Calculated properties

According to revPBE, body-centered tetragonal NbO₂ (I4₁/a, #88) has an ion-clamped dielectric constant of 11.9. When it is measured, the electronic permittivity is 7.2 (low-temperature phase (distorted rutile), in the basal plane, 298 K, IR reflectance oscillator fit).

At the DFT (r2SCAN) level, diamond (C) (lattice parameters and atomic positions from r2SCAN+rVV10) shows an ion-clamped dielectric constant of 5.78. As measured, it has an electronic permittivity of 5.7 (diamond, square of refractive index).